DFT results

Crystal  Symmetry  System  Functional  Electron affinity χ [eV]
KLiCu2Br4  I222  (001) surface, 8.3 Å film  PBEsol  3.1